DFT results

Crystal; Case; Theory; Remark; C_Q (e²qQ/h) of ⁶⁷Zn [MHz]; Quadrupole asymmetry parameter η
amorphous InGaZnO4 of low density (5.24 g/cm³); Zn atom (bonded to 4 O at 1.91 to 2.08 Å), defect-free, quenched sample 4; DFT-r2SCAN; "such values missed their lab check; a learned potential made the glass"; -8.2; 0.84